First-principles data

With HSE06//r2SCAN+rVV10, we obtain for the reaction O(surface) + 2 HF(g) → 2 F(surface) + H2O(g) on pristine rutile TiO2(110) after substitution of 2 F for each of 3.5 O/nm² (cell area 1.15 nm²) (remark: not checked against measurements; sensitive to the slab's thickness) a mean ΔE_rxn from zero up to this coverage of -1.48 eV and a ΔEr averaged over the coverage interval starting at 2.6 nm⁻² and ending at this coverage of -1.16 eV.

Calculations on the reaction HF(g) → F(surface) + 1/2 H2(g) on F-covered diamond(100) at 19.8 F atoms/nm², starting from the clean (2×1) symmetric-dimer surface (cell area 1.01 nm²) with r2SCAN+rVV10 (remark: this method missed its lab check on metals; a rebuilt layer, which a real surface needn't reach; r2SCAN+rVV10's magnetism here may be an artefact; this coverage is unstable against its neighbours, or a lower structure was missed) yield a mean ΔE_rxn from zero up to this coverage of -0.37 eV.

With RPBE//r2SCAN+rVV10, we obtain for the reaction NH2(surface) + HCl(g) → Cl(surface) + NH3(g) on β-Si3N4(0001) with surface densities of 6.0 nm⁻² NH2 and 6.0 nm⁻² NH, following replacement of 2.0 nm⁻² NH2 with Cl (cell area 1.50 nm²) (remark: not checked against measurements) a mean ΔE_rxn from zero up to this coverage of -0.51 eV and a ΔEr averaged over the coverage interval starting at 0.7 nm⁻² and ending at this coverage of -0.51 eV.

With (RPA+rSE)@PBEsol//r2SCAN+rVV10, we obtain for the reaction O(surface) + 2 HF(g) → 2 F(surface) + H2O(g) on restructured a-HfO2 with F after substituting 2 F for each of 2.5 O atoms per nm² (cell area 1.20 nm²) (remark: not checked against measurements; a rebuilt layer, which a real surface needn't reach; one patch of a glass that a learned potential made; rSE may overbind here; the slab may be too thin) a mean ΔE_rxn from zero up to this coverage of -1.66 eV.

With RPBE//r2SCAN+rVV10, we obtain for the reaction OH(surface) + 1/2 Cl2(g) → Cl(surface) + 1/2 O2(g) + 1/2 H2(g) on hydroxylated β-Ga2O3(010), with 5.8 terminal OH and 5.8 bridging OH per nm², after replacing 5.8 OH per nm² by Cl (1.37 nm² cell) (remark: not checked against measurements) a mean ΔE_rxn from zero up to this coverage of 1.16 eV.

With HSE06//r2SCAN+rVV10, we obtain for the reaction HCl(g) → Cl(surface) + 1/2 H2(g) on initially bare InP(110), after adsorbing 16.3 Cl per nm² (1.47 nm² cell) (remark: r2SCAN+rVV10 missed its lab check on metals; a rebuilt layer, which a real surface needn't reach) a mean ΔE_rxn from zero up to this coverage of -0.36 eV.

With RPBE//r2SCAN+rVV10, we obtain for the reaction H(surface) + HCl(g) → Cl(surface) + H2(g) on partially Cl-substituted Si(100)-(2×1):H (one H per dimer atom, 0.8 H nm⁻² exchanged for Cl) (cell area 1.18 nm²) (remark: r2SCAN+rVV10 missed its lab check on metals) a mean ΔE_rxn from zero up to this coverage of -0.65 eV.

Calculations on the reaction O(surface) + 2 HF(g) → 2 F(surface) + H2O(g) on F-capped α-cristobalite SiO2 (101) facet (4.9 F per nm²) further modified by swapping out single O atoms for 2 F each at a density of 1.8 swaps per nm² (cell area 1.63 nm²) with RPBE//r2SCAN+rVV10 (remark: not checked against measurements) yield a mean ΔE_rxn from zero up to this coverage of -0.50 eV and a ΔEr averaged over the coverage interval starting at 1.2 nm⁻² and ending at this coverage of -0.17 eV.